First-principles data

compound & symmetry & system & theory & remark & result \\
\hline
Ag5Cu3 & I4mm & - & r²SCAN+D3(BJ)-ATM & - & E_f 0.10 eV/atom \\
N3 Sr3 V1 & No. 63 & - & SevenNet-0+D3(BJ) (machine-learned potential) & - & E_f -1.00 eV/atom \\
Br6 Sb1 Sn1 Tl1 & No. 149 & -3.6% biaxial strain parallel to (0001) & HSE & - & theoretical VBM–CBM gap 2.60 eV \\
Hg2 Mg4 S3 Se3 & No. 156 & - & r²SCANh & - & theoretical VBM–CBM gap 1.80 eV \\
Cu1 Nb1 Se3 & No. 148 & - & GGA-PBEsol & - & E_f -0.49 eV/atom \\
S3 Se5 Sn1 W3 & No. 156 & - & TPSS & doubtful: it includes the strain energy of another functional's geometry & E_f -0.43 eV/atom \\
Ag1 In3 Ir2 Y3 & No. 189 & P = 2 GPa & r²SCAN & - & density of states N(E) averaged over approximately E_F ± 0.2 eV 0.597 states/eV per atom \\
Cs1 La2 O4 Rb1 & No. 187 & - & GGA-PBEsol & - & static dielectric constant 19.2 \\